Calculated properties

At the r²SCAN level, a Zn atom (bonded to 4 O; 2.66 Å from the defect) at interstitial H (charge -1; as a hydroxyl; nearest metals Zn at 2.5 Å, Zn at 2.5 Å, Zn at 2.7 Å, Ga at 2.8 Å and In at 3.1 Å) in amorphous In-Ga-Zn-O (In:Ga:Zn = 1:1:2) (remark: not checked against measurements; a learned potential made the glass; it may ionize in a larger cell; metals trap two of the electrons, and in HSE06 such forms are almost never as stable as charge +1; includes a lasting rearrangement of the glass; without the cell's charged background, about 0.2 eV higher per unit of positive charge; with the core hole its sign may differ) shows an initial-state Zn 1s core-level shift (CLS) from the mean Zn binding energy in the defect-free film of -0.20 eV and a change in the atom's initial-state Zn 1s binding energy on introducing the defect of 0.14 eV.
According to r²SCAN, a Zn atom (neighbours O at 1.90, 1.93 and 2.11 Å; H at 1.55 Å; nearest metal Zn at 2.55 Å; 1.55 Å from the defect) at an O vacancy with one H 3.5 Å away (charge -1; as H on metal; the missing O was bonded to 1 In and 3 Zn; the metals nearest to the vacant site are Zn at 1.5 Å, Zn at 2.0 Å, Zn at 2.1 Å, In at 2.1 Å and In at 3.5 Å) in non-crystalline In-Zn oxide of metal composition In:Zn = 1:3 (remark: not checked against measurements; a learned potential made the glass; it may ionize in a larger cell; metals trap two of the electrons, and in HSE06 such forms are almost never as stable as charge +1; without the cell's charged background, about 0.2 eV higher per unit of positive charge; with the core hole its sign may differ) has an initial-state Zn 1s core-level shift (CLS) from the mean Zn binding energy in the defect-free film of 0.88 eV and a change in the atom's initial-state Zn 1s binding energy on introducing the defect of 0.86 eV.
According to r²SCAN, a Zn atom (bonded to 4 O; 2.04 Å from the defect) at an O vacancy with one H 4.1 Å away (charge +1; as H on metal; the missing O was bonded to 2 Ga and 1 Zn; the metals nearest to the vacant site are Zn at 2.0 Å, Ga at 2.5 Å, Ga at 3.3 Å, In at 3.6 Å and In at 3.7 Å) in a-InGaZnO4 at a low density of 4.75 g/cm³ (remark: not checked against measurements; a learned potential made the glass; includes a lasting rearrangement of the glass; without the cell's charged background, about 0.2 eV higher per unit of positive charge; with the core hole its sign may differ) has an initial-state Zn 1s core-level shift (CLS) from the mean Zn binding energy in the defect-free film of 0.58 eV and a change in the atom's initial-state Zn 1s binding energy on introducing the defect of 0.43 eV.
According to r²SCAN, a Zn atom (with a share of the trapped electrons; neighbours O at 2.01, 2.04 and 2.08 Å; nearest metal Zn at 2.50 Å; 1.87 Å from the defect) at an O vacancy with one H 3.9 Å away (charge -1; as H on metal; the missing O was bonded to 4 Zn; the metals nearest to the vacant site are Zn at 1.6 Å, Zn at 1.8 Å, Zn at 1.9 Å, Zn at 2.1 Å and Zn at 2.9 Å) in amorphous Ga-Zn oxide (Ga:Zn = 1:2) (remark: not checked against measurements; a learned potential made the glass; it may ionize in a larger cell; metals trap two of the electrons, and in HSE06 such forms are almost never as stable as charge +1; without the cell's charged background, about 0.2 eV higher per unit of positive charge; with the core hole its sign may differ) has an initial-state Zn 1s core-level shift (CLS) from the mean Zn binding energy in the defect-free film of 0.54 eV and a change in the atom's initial-state Zn 1s binding energy on introducing the defect of 0.94 eV.
At the r²SCAN level, a Zn atom (bonded to 4 O; 3.85 Å from the defect) at interstitial H (charge +1; as a hydroxyl; nearest metals Zn at 2.4 Å, Zn at 2.4 Å, Zn at 2.5 Å, Zn at 2.5 Å and Zn at 2.7 Å) in non-crystalline Ga-Zn oxide of metal composition Ga:Zn = 1:5 (remark: not checked against measurements; a learned potential made the glass; without the cell's charged background, about 0.2 eV higher per unit of positive charge; with the core hole its sign may differ) shows an initial-state Zn 1s core-level shift (CLS) from the mean Zn binding energy in the defect-free film of -0.02 eV and a change in the atom's initial-state Zn 1s binding energy on introducing the defect of 0.09 eV.
At the r²SCAN level, a Zn atom (bonded to 4 O; 2.69 Å from the defect) at interstitial H (charge +1; as a hydroxyl; nearest metals Ga at 2.4 Å, Zn at 2.7 Å, Ga at 2.8 Å, Zn at 2.8 Å and Ga at 3.4 Å) in non-crystalline Ga-Zn oxide of metal composition Ga:Zn = 1:1 (remark: not checked against measurements; a learned potential made the glass; without the cell's charged background, about 0.2 eV higher per unit of positive charge; with the core hole its sign may differ) shows an initial-state Zn 1s core-level shift (CLS) from the mean Zn binding energy in the defect-free film of 0.41 eV and a change in the atom's initial-state Zn 1s binding energy on introducing the defect of 0.42 eV.
According to r²SCAN, a Zn atom (bonded to 4 O; 3.01 Å from the defect) at interstitial H (charge -1; as a hydroxyl; nearest metals Zn at 2.4 Å, In at 2.6 Å, Ga at 2.6 Å, Ga at 2.6 Å and Zn at 2.7 Å) in amorphous In-Ga-Zn-O (In:Ga:Zn = 1:3:6) (remark: not checked against measurements; a learned potential made the glass; metals trap two of the electrons, and in HSE06 such forms are almost never as stable as charge +1; without the cell's charged background, about 0.2 eV higher per unit of positive charge; with the core hole its sign may differ) has an initial-state Zn 1s core-level shift (CLS) from the mean Zn binding energy in the defect-free film of -0.03 eV and a change in the atom's initial-state Zn 1s binding energy on introducing the defect of 0.08 eV.
According to r²SCAN, a Zn atom (bonded to 5 O; 2.48 Å from the defect) at interstitial H (charge -1; as a hydroxyl; nearest metals Zn at 2.5 Å, In at 2.8 Å, Zn at 2.9 Å, Zn at 3.1 Å and In at 3.1 Å) in amorphous In-Zn oxide (In:Zn = 1:2) (remark: not checked against measurements; a learned potential made the glass; it may ionize in a larger cell; metals trap two of the electrons, and in HSE06 such forms are almost never as stable as charge +1; without the cell's charged background, about 0.2 eV higher per unit of positive charge; with the core hole its sign may differ) has an initial-state Zn 1s core-level shift (CLS) from the mean Zn binding energy in the defect-free film of -0.46 eV and a change in the atom's initial-state Zn 1s binding energy on introducing the defect of 0.10 eV.
According to r²SCAN, a Zn atom (bonded to 4 O; 3.45 Å from the defect) at interstitial H (charge +1; as a hydroxyl; nearest metals In at 2.6 Å, In at 2.7 Å, In at 2.7 Å, In at 2.8 Å and In at 2.9 Å) in non-crystalline In-Zn oxide of metal composition In:Zn = 1:1 (remark: not checked against measurements; a learned potential made the glass; without the cell's charged background, about 0.2 eV higher per unit of positive charge; with the core hole its sign may differ) has an initial-state Zn 1s core-level shift (CLS) from the mean Zn binding energy in the defect-free film of 0.05 eV and a change in the atom's initial-state Zn 1s binding energy on introducing the defect of 0.05 eV.
At the r²SCAN level, a Zn atom (bonded to 4 O; 2.93 Å from the defect) at interstitial H (charge -1; as H on metal; nearest metals Zn at 1.7 Å, Zn at 1.7 Å, Zn at 2.9 Å, Zn at 3.1 Å and Zn at 3.2 Å) in non-crystalline In-Zn oxide of metal composition In:Zn = 1:5 (remark: not checked against measurements; a learned potential made the glass; usually not the lowest form at this charge; without the cell's charged background, about 0.2 eV higher per unit of positive charge; with the core hole its sign may differ) shows an initial-state Zn 1s core-level shift (CLS) from the mean Zn binding energy in the defect-free film of -0.37 eV and a change in the atom's initial-state Zn 1s binding energy on introducing the defect of 0.04 eV.